Computed values

formula	space group	case	method	result
TeSO4	Ima2	-	r²SCAN	volume 14.9 Å³/atom
RhF3 (rhodium(III) fluoride)	Fd-3m, #227	neutral V_F, supercell of 32 atoms	HSE	calculated widest gap near the Fermi level 0.850 eV; net spin moment of the cell 1 μB; largest spin moment on one atom 0.377 μB
SnAl3Hf12	P4/mmm, #123	neutral V_Hf (site 1 of 5), supercell of 32 atoms	r²SCAN	density of states within about 0.4 eV of the Fermi level 0.794 states/eV per atom
Cd2SeTe(010) surface	Cm, #8	d_slab = 6.7 Å	HISS	ionization potential 6.30 eV
Fe2Y2CSi2	C2/m, #12	neutral V_Y, supercell of 28 atoms	r²SCAN	largest shift of a host atom 0.166 Å
Mg3ZnO4	Cm	Au substituting for Mg (site 1 of 3), 1 in 12	HSE	calculated widest gap near the Fermi level 1.252 eV; calculated gap between filled and empty levels 1.062 eV; net spin moment of the cell 1 μB; largest spin moment on one atom 0.423 μB
Hf2TiTe6	C2/m	sheet, 1 layer	optB88-vdW	work function 4.88 eV
In5P2As3	Cm, #8	-	r²SCAN	lattice constant a 14.13 Å; lattice constant b 4.263 Å; lattice constant c 10.44 Å